DFT results

Q: What does r²SCAN ΔSCF on r²SCAN+rVV10 geometries give for a Cl atom (bonded to 2 Hf of the surface) of reacted Si2Cl6 (split into Cl5FSi2 (with F from the slab, on Hf) and Cl (on Hf)) on amorphous HfO2 with 6.7 F per nm² (coverage 0.84 per nm²) (remark: its lab check passed, but had no case like this; one small patch, and a learned potential made the glass; the surface is metastable, as it has a lower form; other products may be lower)?
A: The E<sub>B</sub>(Cl 2p3/2) (adsorbate-free surface E<sub>vac</sub> = 0, calibrated to one experimental line) is 204.57 eV.